Computed values

| Compound | System | Method | Maximum O–Ti–O valence angle [°] |
|---|---|---|---|
| gaseous Ti(vinyl)(OMe)3⁻ | doublet, anion of: trimethoxo(vinyl)titanium | ωB97X-D3(BJ) | 121 |